{"compound": "tetragonal Ag2MnSnS4", "space_group": "I-42m", "system": "biaxial ε_∥ = +2%, (001) plane", "method": "PBEsol", "magnetic moment [Bohr magnetons per atom]": 0.62}